First-principles data

r²SCAN gives BeCu2SiS4 (I-42m, no. 121) (+3% (100) biaxial strain) a unit-cell edge length c of 10.91 Å, a ρ of 3.568 g/cm³, a mean nearest-neighbour (NN) spacing of 2.201 Å, a smallest first-neighbour distance of silicon of 2.169 Å, a longest Si–neighbour distance in the first coordination sphere of 2.169 Å and a lattice strain perpendicular to the (100) planes of -3.372 %.

GGA-PBEsol gives Mg3RhCd2 (P4/mmm, no. 123) (remark: doubtful) a unit-cell edge length c of 10.19 Å.

r²SCAN predicts that NH4At (Imm2, no. 44) (remark: doubtful: two programs disagree under PBEsol) has a unit-cell edge length c of 5.170 Å.

r²SCAN predicts that aluminium phosphide (P42/mnm, no. 136) (+1.5% (100) biaxial strain) has a unit-cell edge length c of 3.957 Å, a ρ of 2.209 g/cm³, a mean nearest-neighbour (NN) spacing of 2.374 Å, a smallest first-neighbour distance of aluminum of 2.374 Å, a longest Al–neighbour distance in the first coordination sphere of 2.403 Å and a lattice strain perpendicular to the (100) planes of -1.650 %. Experimentally, unstrained AlP (cubic, F-43m) has a density of 2.4 g/cm³ (300 K).